DD-PBE0 on HSE06 geometries gives the point defect S(O) in monoclinic zirconium dioxide (charge -1, spin 1/2, on the O site with 3 Zr at a mean 2.09 Å, about C1 symmetry, nucleus: Zr with 7 O at 2.07 to 2.28 Å, 3.17 Å from the atom with the most spin) (remark: hardly checked against measurements for such a metal; much of the isotropic part may be the PAW potential's error; the isotropic part is numerically unsure by about 3 MHz; the orbital term is left out, and may be large; the isotropic part lacks core polarization) a ⁹¹Zr Fermi contact term A_iso of 31.7 MHz.